First-principles data

Compound, Space group, System, Method, Result, measured
Cd3Te2Se, Cc, "temperature: 600, bands: hse06, carriers: holes, doping: 19", phonons at Γ and the response to a field (r2SCAN+rVV10), static permittivity entered in the AMSET transport calculation 10.4; effective polar-mode energy Epo 22 meV, -
triclinic CsTe4Se2, "P1, No. 1", -, r2SCAN's bands fitted to HSE06's (with spin-orbit coupling), Eg of the adopted band structure in HSE06 with spin-orbit interaction 1.13 eV, -
CrTaO4, I41md, -, "r2SCAN+rVV10, with HSE06's ε∞", static dielectric constant 25.7, "CrTaO4 (P42/mnm): static permittivity 9.7 (ceramic, at 4 GHz)"
chalcopyrite ZnSnAs2, -, -, a fit to the RPA's screening (on r2SCAN's bands), screening parameter 1.18 Å⁻¹, -
triclinic NaLa(SO4)2, "P-1, No. 2", -, r2SCAN+rVV10, formation energy per atom -2.31 eV/atom, -
rhombohedral Sn2Te3, "R-3m, No. 166", -, r²SCAN, shear modulus 7 GPa; Young's modulus 18 GPa, -
orthorhombic La2Ni2Ag, "Cmmm, No. 65", "(041) surface, no spin", r²SCAN, surface formation energy 0.86 J m-2, -
Ac3N2, R-3m, (01-18) surface, r²SCAN, E_vac − EF 2.37 eV, -
BaBe2N2, I4/mcm, -, r²SCAN, "lattice thermal conductivity κa at 300 K from r2SCAN BTE calculations 17.12 W/m-K; BTE-calculated b-direction phonon thermal conductivity κph at 300 K in r2SCAN 17.12 W/m-K; κph ∥ c (300 K, BTE, r2SCAN) 5.43 W/m-K; phonon MFP at 50% of cumulative κL at 300 K from the Boltzmann transport equation with r2SCAN 17.2 nm; isotopically pure average lattice thermal conductivity at 300 K (r2SCAN, BTE) 13.28 W/m-K; Γ_4ph/Γ_total of heat-carrying phonons at 300 K (r2SCAN, BTE) 8.4 %", -
wurtzite CdSe, "P63mc, No. 186", -, r2SCAN+rVV10, highest principal lattice thermal conductivity (LTC) at 300 K from an r2SCAN phonon BTE calculation 5.73 W/m-K, -
A15 Mo3Os, "Pm-3n, No. 223", (111) surface, r²SCAN, surface formation energy 3.24 J m-2, -
AgCuHgSiS4, I-4, -, HSE, calculated minimum direct energy gap 2.04 eV, -
Tl6WO12, R-3, -, r²SCAN, ε_elec from r2SCAN 6.89, -
orthorhombic GeAs4O12, "Pbcn, No. 60", -, r²SCAN, bulk modulus B 65 GPa, -
orthorhombic K2ZrO3, "Pnma, No. 62", -, r²SCAN, bulk modulus B 50 GPa, -
β-LiGaO2, -, -, HSE, net spin moment 0.00 Bohr magnetons per atom, -